Formula; Space group; Case; Method; Remark; Result
tetragonal Pt₃Ge; I4/mcm; holes; HSE06 with spin–orbit coupling; -; "highest power factor over relaxation time (300 K) 27 ×10¹⁰ W/(m K² s); highest power factor over relaxation time (600 K) 54 ×10¹⁰ W/(m K² s); highest power factor over relaxation time (900 K) 50 ×10¹⁰ W/(m K² s)"
monoclinic InTa₃O₉; P2₁/m; electrons; HSE06 with spin–orbit coupling; -; "highest power factor over relaxation time (300 K) 6.2 ×10¹⁰ W/(m K² s); highest power factor over relaxation time (600 K) 15 ×10¹⁰ W/(m K² s); highest power factor over relaxation time (900 K) 23 ×10¹⁰ W/(m K² s)"
tetragonal Ca₄Sb₂S; I4̄2d; electrons; HSE06 with spin–orbit coupling; -; highest power factor over relaxation time (with a coefficient of at least 100 microvolt per K, 300 K) 10 ×10¹⁰ W/(m K² s)
Rh2S3; Pbcn; holes; r2SCAN with spin–orbit coupling; The undoped crystal's own electrons and holes change the coefficient by 10 μV/K or more up to 10¹⁹ per cm³ at 600 K and up to 10²⁰ at 900 K, and the second set's often at heavier doping and lower temperature too. Those values hang on the gap, and on giving electrons and holes the same relaxation time. r2SCAN usually makes a gap too narrow. HSE06 gives these bands a gap of 1.15 eV; highest power factor over relaxation time (with a coefficient of at least 100 microvolt per K, 300 K) 3.7 ×10¹⁰ W/(m K² s)